Ti2WMoTe8 (P-6m2), Nb substituting for W, 1 in 4 / r2SCAN+rVV10 / density of states N(E) averaged over approximately E_F ± 0.4 eV: 0.389 states/eV per atom